- In2AlGaO6 [Cm]: DFT-LDA cell volume per atom 11.0 Å^3/atom
- In3GaS6 [R3]: MACE-MPA-0 (machine-learned potential) cell volume per atom 21.6 Å^3/atom